DFT results

We ran r2SCAN+D3(BJ)-ATM+SOC on the (11-20) surface of Y2BiTe in R-3m (6.6 Å film) (remark: doubtful: it includes the strain energy of another functional's geometry) and found that its E_surf is 1.02 J/m2.

We ran PET-MAD-S 1.6 (machine-learned potential) on a (1 0 0)-oriented surface of TiBi2 intermetallic in Fddd (4.3 Å thin film) and found that its E_surf is 0.77 J/m2.

When the (001) surface of Au2Al in Pnma (17.7 Å film) is calculated with MS-B86bl (remark: doubtful: it includes the strain energy of another functional's geometry), the E_surf is 1.27 J/m2.

We ran SevenNet-0 (machine-learned potential) on a (1 1 0)-oriented surface of titanium palladium gallium antimonide (Ti2Pd2GaSb) in I-42d (6.4 Å thin film) and found that its E_surf is 1.01 J/m2.

When a (0 0 1)-oriented surface of strontium zinc fluoride (SrZnF4) in I41/a (8.7 Å thin film) is calculated with LDA (remark: doubtful: it includes the strain energy of another functional's geometry), the E_surf is 0.72 J/m2.

We ran HSE06 on the (010) surface of ZrMo3C2N2 in C2/m (5.9 Å film) (remark: doubtful: it includes the strain energy of another functional's geometry) and found that its E_surf is 2.50 J/m2.

We ran HSE06 on a (1 0 0)-oriented surface of TaIrNiZn intermetallic in I-4m2 (3.9 Å thin film) (remark: doubtful: it includes the strain energy of another functional's geometry) and found that its E_surf is 2.33 J/m2.

When a (11-20)-oriented surface of PtAg2Cu4 intermetallic in R3m (5.4 Å thin film) is calculated with EAM (force field), the E_surf is 1.62 J/m2.